First-principles data

orthorhombic ordered Ta0.5Nb0.5Sb (Imm2, No. 44) by PET-MAD-S 1.6 (machine-learned potential) → Hill shear modulus 54.17 GPa, VRH-averaged elastic modulus E 141.2 GPa, polycrystalline Poisson's ratio ν (Hill average) 0.303, longitudinal sound speed in the polycrystalline material 4.369 km/s, polycrystalline transverse sound velocity 2.323 km/s, elastic-constant Debye temperature TD 278.4 K
L21 Fe2TaAl by r²SCAN → Hill shear modulus 161.2 GPa, VRH-averaged elastic modulus E 395.1 GPa, C11 452.1 GPa, C12 133.7 GPa, C44 162.6 GPa